1. CdI2-type stannic selenide: r2SCAN+rVV10 mean linear thermal expansion at 300 K 11.0 ppm/K, mean linear thermal expansion from 300 to 1000 K 11.2 ppm/K, fully quasi harmonic thermal expansion at 300 K 12.0 ppm/K, mean Gruneisen parameter at 300 K 0.53, thermal pressure at 300 K 0.80 MPa/K, zero point swelling 0.29 % of volume